Calculated properties

Compound & Space group & Functional & Enthalpy of formation [eV/atom] \\
\hline
orthorhombic Ca-Ag-Bi compound Ca₆Ag₅Bi & Immm, No. 71 & r2SCAN meta-GGA & -0.41 \\
Ta2WTe6 & C2/m & r2SCAN+rVV10 & -0.29 \\
Bi5O7I & C2/m & r2SCAN+rVV10 & -1.31 \\
monoclinic LiScGe₂O₆ & P2₁/c, No. 14 & r2SCAN meta-GGA & -2.44 \\